Simulation summary

We ran PBEsol on Sr2Nb5O9 in P4/mmm and found that its bulk elastic modulus is 198 GPa.
When Pt2Te3 in No. 166 is calculated with r2SCAN+D4, the bulk elastic modulus is 61 GPa.
When CdLu2S4 in No. 227 is calculated with r2SCAN+rVV10, the bulk elastic modulus is 74 GPa.
We ran r2SCAN on Pd8SbAs2 in No. 12 and found that its bulk elastic modulus is 148 GPa.
We ran PBEsol on Pb5Ti5O14 in P1 and found that its bulk elastic modulus is 85 GPa.
We ran r2SCAN on Ca3Mg5Si8O24 in P1 and found that its bulk elastic modulus is 109 GPa.
We ran r2SCAN+rVV10 on Cd3Ga2Te6 in C2 and found that its bulk elastic modulus is 35 GPa.
When Al2SrO4 in No. 166 is calculated with r2SCAN, the bulk elastic modulus is 81 GPa.
We ran r2SCAN+rVV10 on AlSb2Te2Cl4 in P-1 and found that its bulk elastic modulus is 15 GPa.
When ZnSc2N in No. 194 is calculated with r2SCAN, the bulk elastic modulus is 106 GPa.
When Sr2Hf3O8 in C2/m is calculated with r2SCAN, the bulk elastic modulus is 119 GPa.
When CaPd6Bi in P4/mmm is calculated with r2SCAN, the bulk elastic modulus is 126 GPa.
When Zr4Cu2N in Fd-3m is calculated with r2SCAN, the bulk elastic modulus is 147 GPa.
When Al3AuTa2 in No. 194 is calculated with r2SCAN, the bulk elastic modulus is 179 GPa.
We ran r2SCAN on MoSBr in No. 216 and found that its bulk elastic modulus is 58 GPa.
When Ni7Ge4 in Cmcm is calculated with r2SCAN, the bulk elastic modulus is 182 GPa.